First-principles data

ordered Ga0.625Al0.375P0.375As0.625 (space group P3m1, #156), Si replacing Ga (site 1 of 5), 1 out of 15; r2SCAN+D3(BJ) (remark: doubtful); net magnetic moment of the simulation cell (spin only): 0.367 μ_B; max. atomic spin moment ms: 0.054 μ_B
CrNiMo2B2 (space group Pnc2, #30); PBEsol; average volume per atom: 10 Å3/atom